First-principles data

When an O atom (bonded to 1 Ga and 2 Zn; 1.81 Å from the defect) at interstitial H (charge -1; as a hydroxyl; nearest metals Zn at 2.4 Å, Zn at 2.4 Å, In at 2.7 Å, In at 2.7 Å and Ga at 2.7 Å) in amorphous In-Ga-Zn-O (In:Ga:Zn = 5:1:3) is calculated with r²SCAN (remark: not checked against measurements; a learned potential made the glass; it may ionize in a larger cell; metals trap two of the electrons, and in HSE06 such forms are almost never as stable as charge +1; without the cell's charged background, about 0.2 eV higher per unit of positive charge; with the core hole its sign may differ), the O 1s XPS binding energy shift (initial-state approximation) referenced to the mean of all O sites in the defect-free film is 0.57 eV and the initial-state O 1s core-level binding energy shift relative to the same atom in the defect-free structure is -0.11 eV. We ran r²SCAN on an O atom (bonded to 2 In and 1 Ga; 2.39 Å from the defect) at an O vacancy holding two H (charge 0; as two H on metals; the missing O was bonded to 3 In and 1 Ga; nearest metals In at 2.2 Å, In at 2.2 Å, In at 2.2 Å, Ga at 2.3 Å and In at 3.1 Å) in amorphous In-Ga-Zn-O (In:Ga:Zn = 4:1:1) (remark: not checked against measurements; a learned potential made the glass; with the core hole its sign may differ) and found that its O 1s XPS binding energy shift (initial-state approximation) referenced to the mean of all O sites in the defect-free film is 0.06 eV and its initial-state O 1s core-level binding energy shift relative to the same atom in the defect-free structure is 0.30 eV. When an O atom (bonded to 2 In, 1 Ga and 1 Zn; 3.24 Å from the defect) at an O vacancy (charge +2; the missing O was bonded to 2 In, 1 Ga and 1 Zn; nearest metals Zn at 1.9 Å, Ga at 2.0 Å, In at 2.4 Å, In at 2.6 Å and Ga at 3.3 Å) in amorphous In-Ga-Zn-O (In:Ga:Zn = 2:1:2) is calculated with r²SCAN (remark: not checked against measurements; a learned potential made the glass; without the cell's charged background, about 0.2 eV higher per unit of positive charge; with the core hole its sign may differ), the O 1s XPS binding energy shift (initial-state approximation) referenced to the mean of all O sites in the defect-free film is -0.13 eV and the initial-state O 1s core-level binding energy shift relative to the same atom in the defect-free structure is -0.28 eV. We ran r²SCAN on an O atom (bonded to 1 In, 1 Ga and 2 Zn; 3.46 Å from the defect) at an O vacancy (charge 0; the missing O was bonded to 2 In, 1 Ga and 1 Zn; nearest metals Ga at 1.4 Å, In at 2.0 Å, Zn at 2.5 Å, In at 2.7 Å and Zn at 3.2 Å) in amorphous InGaZnO4 (a-InGaZnO4) (remark: not checked against measurements; a learned potential made the glass; with the core hole its sign may differ) and found that its O 1s XPS binding energy shift (initial-state approximation) referenced to the mean of all O sites in the defect-free film is -0.05 eV and its initial-state O 1s core-level binding energy shift relative to the same atom in the defect-free structure is 0.13 eV. When an O atom (bonded to 1 In and 2 Ga; 3.64 Å from the defect) at interstitial H (charge -1; as a hydroxyl; nearest metals Ga at 2.3 Å, Zn at 2.3 Å, In at 2.6 Å, Ga at 2.8 Å and Ga at 3.0 Å) in amorphous In-Ga-Zn oxide (In:Ga:Zn = 1:2:1) is calculated with r²SCAN (remark: not checked against measurements; a learned potential made the glass; it may ionize in a larger cell; metals trap two of the electrons, and in HSE06 such forms are almost never as stable as charge +1; without the cell's charged background, about 0.2 eV higher per unit of positive charge; with the core hole its sign may differ), the O 1s XPS binding energy shift (initial-state approximation) referenced to the mean of all O sites in the defect-free film is -0.34 eV and the initial-state O 1s core-level binding energy shift relative to the same atom in the defect-free structure is -0.52 eV. We ran r²SCAN on an O atom (bonded to 4 Zn; 3.43 Å from the defect) at interstitial H (charge -1; as H on metal; nearest metals Zn at 1.6 Å, Zn at 1.7 Å, Zn at 2.7 Å, Zn at 2.8 Å and In at 2.8 Å) in amorphous indium zinc oxide with an atomic In:Zn ratio of 1:5 (remark: not checked against measurements; a learned potential made the glass; usually not the lowest form at this charge; without the cell's charged background, about 0.2 eV higher per unit of positive charge; with the core hole its sign may differ) and found that its O 1s XPS binding energy shift (initial-state approximation) referenced to the mean of all O sites in the defect-free film is 0.28 eV and its initial-state O 1s core-level binding energy shift relative to the same atom in the defect-free structure is 0.11 eV. We ran r²SCAN on an O atom (bonded to 2 In and 1 Ga; 2.92 Å from the defect) at an O vacancy holding one H (charge +1; as H on metal; the missing O was bonded to 2 In and 1 Ga; nearest metals In at 1.9 Å, In at 2.1 Å, Ga at 2.6 Å, Ga at 3.1 Å and Ga at 3.3 Å) in amorphous indium gallium oxide with an atomic In:Ga ratio of 2:1 (remark: not checked against measurements; a learned potential made the glass; without the cell's charged background, about 0.2 eV higher per unit of positive charge; with the core hole its sign may differ) and found that its O 1s XPS binding energy shift (initial-state approximation) referenced to the mean of all O sites in the defect-free film is -0.39 eV and its initial-state O 1s core-level binding energy shift relative to the same atom in the defect-free structure is -0.03 eV. We ran r²SCAN on an O atom (bonded to 3 In; 2.97 Å from the defect) at interstitial H (charge -1; as a hydroxyl; nearest metals In at 2.6 Å, In at 2.6 Å, In at 2.7 Å, Ga at 2.8 Å and In at 2.8 Å) in amorphous In-Ga-Zn-O (In:Ga:Zn = 2:2:1) (remark: not checked against measurements; a learned potential made the glass; it may ionize in a larger cell; metals trap two of the electrons, and in HSE06 such forms are almost never as stable as charge +1; without the cell's charged background, about 0.2 eV higher per unit of positive charge; with the core hole its sign may differ) and found that its O 1s XPS binding energy shift (initial-state approximation) referenced to the mean of all O sites in the defect-free film is -0.27 eV and its initial-state O 1s core-level binding energy shift relative to the same atom in the defect-free structure is -0.04 eV. When an O atom (bonded to 1 Ga and 3 Zn; 3.56 Å from the defect) at an O vacancy holding one H (charge +1; as H on metal; the missing O was bonded to 4 Zn; nearest metals Zn at 1.9 Å, Zn at 2.1 Å, Zn at 2.4 Å, Zn at 2.8 Å and Zn at 2.9 Å) in amorphous In-Ga-Zn oxide (In:Ga:Zn = 1:1:4) is calculated with r²SCAN (remark: not checked against measurements; a learned potential made the glass; without the cell's charged background, about 0.2 eV higher per unit of positive charge; with the core hole its sign may differ), the O 1s XPS binding energy shift (initial-state approximation) referenced to the mean of all O sites in the defect-free film is -0.16 eV and the initial-state O 1s core-level binding energy shift relative to the same atom in the defect-free structure is 0.07 eV. When an O atom (bonded to 4 In; 2.68 Å from the defect) at an O vacancy holding one H (charge -1; as H on metal; the missing O was bonded to 4 In; nearest metals In at 1.7 Å, In at 1.9 Å, In at 2.2 Å, In at 3.1 Å and In at 3.7 Å) in amorphous In-Ga-Zn-O (In:Ga:Zn = 10:1:1) is calculated with r²SCAN (remark: not checked against measurements; a learned potential made the glass; it may ionize in a larger cell; metals trap two of the electrons, and in HSE06 such forms are almost never as stable as charge +1; without the cell's charged background, about 0.2 eV higher per unit of positive charge; with the core hole its sign may differ), the O 1s XPS binding energy shift (initial-state approximation) referenced to the mean of all O sites in the defect-free film is 0.07 eV and the initial-state O 1s core-level binding energy shift relative to the same atom in the defect-free structure is -0.02 eV. When an O atom (bonded to 2 In and 1 Ga; 3.98 Å from the defect) at an O vacancy holding two H (charge +2; as one H on metal and a hydroxyl; the missing O was bonded to 1 In and 3 Zn; nearest metals Zn at 2.0 Å, Zn at 2.0 Å, In at 2.1 Å, Zn at 2.4 Å and Zn at 3.6 Å) in amorphous In-Ga-Zn-O (In:Ga:Zn = 1:1:2) is calculated with r²SCAN (remark: not checked against measurements; a learned potential made the glass; without the cell's charged background, about 0.2 eV higher per unit of positive charge; with the core hole its sign may differ), the O 1s XPS binding energy shift (initial-state approximation) referenced to the mean of all O sites in the defect-free film is -0.16 eV and the initial-state O 1s core-level binding energy shift relative to the same atom in the defect-free structure is 0.10 eV. We ran r²SCAN on an O atom (neighbours Zn at 1.91 Å (which has 4 O), Ga at 1.94 Å (4 O), Zn at 1.95 Å (4 O), Zn at 2.00 Å (3 O); 2.83 Å from the defect) at an O vacancy holding one H (charge +1; as H on metal; the missing O was bonded to 4 Zn; nearest metals Zn at 1.8 Å, Zn at 1.9 Å, Zn at 1.9 Å, Zn at 2.7 Å and Ga at 3.8 Å) in amorphous gallium zinc oxide with an atomic Ga:Zn ratio of 1:5 (remark: not checked against measurements; a learned potential made the glass; without the cell's charged background, about 0.2 eV higher per unit of positive charge; with the core hole its sign may differ) and found that its O 1s XPS binding energy shift (initial-state approximation) referenced to the mean of all O sites in the defect-free film is 0.74 eV and its initial-state O 1s core-level binding energy shift relative to the same atom in the defect-free structure is 0.57 eV.